Relaxed structures from a DFT study of the aqueous equilibrium [Pt(C3H3O4)(H2O)3]⁺ ⇌ [Pt(C3H2O4)(H2O)2] + H2O + H⁺; ligand, in any protonation state: malonate

They can include metastable forms and fragments. Learned potentials proposed many of the starting structures.

A dissolved species (3 C, 9 H, 7 O and 1 Pt atoms, charge +1, singlet), relaxed in B3LYP-D4 in a continuum of water:
20
pbc="F F F"
Pt 1.781 0.131 -0.436
O -2.867 0.183 -0.975
C -3.095 0.13 0.219
O -4.242 0.536 0.762
C -2.139 -0.408 1.26
C -0.806 -0.789 0.649
O -0.017 0.211 0.443
O -0.547 -1.974 0.377
H -2.603 -1.288 1.73
H -2.002 0.36 2.036
O 3.624 0.154 -1.371
O 1.878 2.166 -0.172
O 1.747 -1.886 -0.7
H 3.885 1.046 -1.669
H 1.748 -2.12 -1.646
H 2.327 2.402 0.661
H 0.834 -2.143 -0.322
H 0.995 2.579 -0.124
H 4.341 -0.151 -0.785
H -4.842 0.863 0.064

A dissolved species (3 C, 7 H, 6 O and 1 Pt atoms, charge +1, singlet), relaxed in B3LYP-D4 in a continuum of water:
17
pbc="F F F"
Pt -0.922 -0.682 0.114
O -0.133 -0.337 -1.684
C 0.881 0.447 -1.909
O 1.323 0.612 -3.042
C 1.497 1.228 -0.744
C 1.674 0.485 0.538
O 0.819 -0.278 1.038
O 2.794 0.695 1.163
H 2.45 1.667 -1.056
H 0.799 2.058 -0.516
O -2.681 -1.182 -0.812
O -1.829 -1.112 1.923
H -2.788 -0.746 -1.679
H -1.893 -0.332 2.504
H -3.471 -0.945 -0.29
H -1.348 -1.789 2.436
H 2.828 0.213 2.015

A dissolved species (3 C, 9 H, 7 O and 1 Pt atoms, charge +1, singlet), relaxed in B3LYP-D4 in a continuum of water:
20
pbc="F F F"
Pt 1.748 -0.327 -0.453
O -2.587 1.559 -0.298
C -2.867 1.049 0.77
O -3.864 1.475 1.545
C -2.145 -0.13 1.383
C -1.036 -0.634 0.483
O 0.079 0.002 0.61
O -1.239 -1.575 -0.304
H -2.877 -0.932 1.561
H -1.741 0.185 2.357
O 3.547 -0.537 -1.447
O 2.583 1.145 0.715
O 0.95 -1.843 -1.547
H 3.761 -1.466 -1.651
H 0.896 -1.608 -2.491
H 2.069 1.974 0.698
H -0.007 -1.89 -1.19
H 3.487 1.385 0.437
H 3.554 -0.067 -2.301
H -4.311 2.235 1.123

A dissolved species (3 C, 9 H, 7 O and 1 Pt atoms, charge +1, singlet), relaxed in B3LYP-D4 in a continuum of water:
20
pbc="F F F"
Pt 1.739 0.194 -0.511
O -1.953 -0.412 2.458
C -2.781 -0.212 1.59
O -4.058 0.067 1.849
C -2.503 -0.242 0.104
C -1.073 -0.646 -0.187
O -0.236 0.336 -0.204
O -0.78 -1.84 -0.372
H -2.713 0.761 -0.299
H -3.197 -0.952 -0.368
O 3.778 0.14 -0.841
O 1.771 2.227 -0.21
O 1.734 -1.831 -0.717
H 4.047 0.686 -1.602
H 2.018 -2.094 -1.612
H 0.922 2.65 -0.439
H 0.744 -2.06 -0.631
H 2.45 2.681 -0.742
H 4.295 0.466 -0.081
H -4.204 0.084 2.815

A dissolved species (3 C, 7 H, 6 O and 1 Pt atoms, charge +1, singlet), relaxed in B3LYP-D4 in a continuum of water:
17
pbc="F F F"
Pt -0.938 -0.654 0.142
O -0.155 -0.316 -1.66
C 0.86 0.463 -1.894
O 1.297 0.623 -3.03
C 1.485 1.247 -0.736
C 1.662 0.512 0.552
O 0.806 -0.244 1.058
O 2.782 0.726 1.174
H 2.44 1.677 -1.053
H 0.795 2.083 -0.512
O -2.713 -1.157 -0.754
O -1.837 -1.062 1.96
H -2.672 -1.097 -1.728
H -1.501 -0.498 2.681
H -3.445 -0.573 -0.481
H -1.683 -1.981 2.249
H 2.815 0.251 2.031

A dissolved species (3 C, 7 H, 6 O and 1 Pt atoms, charge +1, singlet), relaxed in B3LYP-D4 in a continuum of water:
17
pbc="F F F"
Pt -0.925 -0.694 0.147
O -0.178 -0.326 -1.664
C 0.827 0.465 -1.901
O 1.24 0.651 -3.042
C 1.472 1.225 -0.738
C 1.683 0.458 0.525
O 0.839 -0.31 1.035
O 2.821 0.654 1.122
H 2.417 1.671 -1.067
H 0.781 2.05 -0.477
O -2.72 -1.172 -0.723
O -1.775 -1.163 1.976
H -2.673 -1.17 -1.698
H -2.114 -0.374 2.438
H -3.427 -0.541 -0.489
H -1.143 -1.578 2.592
H 2.877 0.155 1.963

A dissolved species with 12 outer waters (3 C, 33 H, 19 O and 1 Pt atoms, charge +1, singlet), relaxed in B3LYP-D4 in a continuum of water:
56
pbc="F F F"
Pt -0.041 -0.351 0.37
O -4.462 1.47 1.178
C -4.481 0.342 1.672
O -4.638 0.111 2.951
C -4.308 -0.912 0.847
C -2.842 -1.3 0.676
O -2.024 -0.309 0.72
O -2.534 -2.487 0.482
H -4.705 -0.728 -0.164
H -4.848 -1.754 1.295
O 1.982 -0.293 0.038
O -0.16 1.685 0.423
O 0.068 -2.393 0.36
H 2.175 0.121 -0.87
H 0.464 -2.729 -0.51
H -1.052 1.993 0.077
H -0.894 -2.669 0.373
H 0.534 2.15 -0.158
H 2.437 0.259 0.736
H -4.718 0.961 3.518
O 0.301 -0.936 -3.239
H -0.408 -0.607 -2.663
H 0.59 -1.776 -2.807
O 1.556 2.924 -1.087
H 2.302 3.207 -0.504
H 1.926 2.205 -1.645
O -2.496 2.461 -0.565
H -3.222 2.068 -0.035
H -2.64 3.419 -0.519
O -4.856 2.194 4.482
H -4.274 2.109 5.253
H -4.474 2.927 3.937
O 3.631 -2.413 -0.864
H 4.123 -2.962 -0.234
H 3.138 -1.758 -0.325
O -3.935 3.853 2.529
H -4.075 3.047 1.984
H -2.975 3.989 2.533
O 1.183 -3.16 -1.876
H 2.133 -3.073 -1.632
H 1.037 -4.092 -2.171
O 3.124 1.134 1.977
H 2.49 1.234 2.707
H 3.895 0.695 2.371
O 3.54 3.58 0.694
H 4.432 3.602 0.315
H 3.497 2.738 1.2
O 0.65 -5.713 -2.7
H 0.995 -6.398 -2.105
H 1.037 -5.925 -3.564
O 2.375 0.617 -2.369
H 3.224 0.192 -2.644
H 1.649 0.095 -2.798
O 4.652 -0.819 -2.882
H 4.442 -1.441 -2.147
H 5.48 -0.387 -2.62
